DFT results

r2SCAN+rVV10 shifted to the HSE06 gap predicts that VSeBr in C2/m, monoclinic has a calculated optical absorption onset relative to E$_{g}$ of 0.04 eV, an E$_{onset}$ (direct absorption, α = 10/μm) of 1.94 eV, a direct-transition absorption coefficient α(589 nm) of 21 per μm and a limiting efficiency of a 0.5-micrometre-thick solar cell based on the direct absorption spectrum of 32.0 %.
r2SCAN+U shifted to the HSE06 gap predicts that Li2Mn3GeO8 in C2/m has a calculated optical absorption onset relative to E$_{g}$ of 0.41 eV, an E$_{onset}$ (direct absorption, α = 10/μm) of 3.02 eV, a direct-transition absorption coefficient α(589 nm) of 0.00 per μm and a limiting efficiency of a 0.5-micrometre-thick solar cell based on the direct absorption spectrum of 9.9 %.
r2SCAN shifted to the HSE06 gap gives LuAsP$_{4}$ in P2$_{1}$/m, monoclinic a calculated optical absorption onset relative to E$_{g}$ of 0.44 eV, an E$_{onset}$ (direct absorption, α = 10/μm) of 2.15 eV, a direct-transition absorption coefficient α(589 nm) of 8.5 per μm and a limiting efficiency of a 0.5-micrometre-thick solar cell based on the direct absorption spectrum of 17.5 %.
r2SCAN+rVV10 shifted to the HSE06 gap predicts that NaKCsSb in P$\bar{3}$m1, trigonal has a calculated optical absorption onset relative to E$_{g}$ of 0.23 eV, an E$_{onset}$ (direct absorption, α = 10/μm) of 1.93 eV, a direct-transition absorption coefficient α(589 nm) of 26 per μm and a limiting efficiency of a 0.5-micrometre-thick solar cell based on the direct absorption spectrum of 25.1 %.
r2SCAN+rVV10 shifted to the HSE06 gap predicts that C18H10FeN4 in P-1 has a calculated optical absorption onset relative to E$_{g}$ of 0.01 eV, an E$_{onset}$ (direct absorption, α = 10/μm) of 2.06 eV and a limiting efficiency of a 0.5-micrometre-thick solar cell based on the direct absorption spectrum of 13.2 %.
r2SCAN shifted to the HSE06 gap predicts that Bi$_{2}$YbO$_{4}$Br in P4/mmm, tetragonal has a calculated optical absorption onset relative to E$_{g}$ of 1.06 eV, an E$_{onset}$ (direct absorption, α = 10/μm) of 4.56 eV, a direct-transition absorption coefficient α(589 nm) of 0.00 per μm and a limiting efficiency of a 0.5-micrometre-thick solar cell based on the direct absorption spectrum of 2.8 %.
r2SCAN+U shifted to the HSE06 gap predicts that MgFe$_{4}$P$_{4}$O$_{16}$ in P$\bar{1}$, triclinic has a calculated optical absorption onset relative to E$_{g}$ of 1.11 eV, an E$_{onset}$ (direct absorption, α = 10/μm) of 3.79 eV, a direct-transition absorption coefficient α(589 nm) of 0.039 per μm and a limiting efficiency of a 0.5-micrometre-thick solar cell based on the direct absorption spectrum of 4.5 %.
r2SCAN+U shifted to the HSE06 gap predicts that Ti$_{3}$VSb$_{2}$P$_{6}$O$_{24}$ in R3, rhombohedral has a calculated optical absorption onset relative to E$_{g}$ of 0.01 eV, an E$_{onset}$ (direct absorption, α = 10/μm) of 1.01 eV, a direct-transition absorption coefficient α(589 nm) of 0.00 per μm and a limiting efficiency of a 0.5-micrometre-thick solar cell based on the direct absorption spectrum of 17.3 %.
r2SCAN+rVV10 shifted to the HSE06 gap gives C$_{28}$H$_{24}$N$_{2}$S$_{2}$ in P$\bar{1}$, triclinic a calculated optical absorption onset relative to E$_{g}$ of 0.19 eV, an E$_{onset}$ (direct absorption, α = 10/μm) of 2.93 eV, a direct-transition absorption coefficient α(589 nm) of 0.00 per μm and a limiting efficiency of a 0.5-micrometre-thick solar cell based on the direct absorption spectrum of 5.0 %.
r2SCAN shifted to the HSE06 gap gives CdPbTeO$_{6}$ in P$\bar{3}$1c, trigonal a calculated optical absorption onset relative to E$_{g}$ of 0.40 eV, an E$_{onset}$ (direct absorption, α = 10/μm) of 3.96 eV, a direct-transition absorption coefficient α(589 nm) of 0.00 per μm and a limiting efficiency of a 0.5-micrometre-thick solar cell based on the direct absorption spectrum of 9.1 %.
r2SCAN+rVV10 shifted to the HSE06 gap predicts that Zn$_{2}$CuSbSe$_{4}$ in I$\bar{4}$2m, tetragonal has a calculated optical absorption onset relative to E$_{g}$ of 0.73 eV, an E$_{onset}$ (direct absorption, α = 10/μm) of 1.77 eV, a direct-transition absorption coefficient α(589 nm) of 36 per μm and a limiting efficiency of a 0.5-micrometre-thick solar cell based on the direct absorption spectrum of 13.9 %.
r2SCAN+rVV10 shifted to the HSE06 gap predicts that PdLi$_{2}$Br$_{6}$ in P$\bar{3}$1m, trigonal has a calculated optical absorption onset relative to E$_{g}$ of 0.18 eV, an E$_{onset}$ (direct absorption, α = 10/μm) of 2.24 eV, a direct-transition absorption coefficient α(589 nm) of 0.00 per μm and a limiting efficiency of a 0.5-micrometre-thick solar cell based on the direct absorption spectrum of 17.2 %.